Simulation summary

Calculations on cubic Ba₃Pt₄Zn₄ intermetallic (I-43m) with r²SCAN yield a minimum platinum–zinc bond distance d_min of 2.53 Å and a minimum barium–platinum bond distance d_min of 3.27 Å.
With r2SCAN+rVV10, we obtain for C4H20N18O2 (P-1) a minimum hydrogen–oxygen bond distance d_min of 0.98 Å, a minimum hydrogen–nitrogen bond distance d_min of 1.01 Å, a closest N–N contact distance of 1.31 Å and a minimum carbon–nitrogen bond distance d_min of 1.33 Å.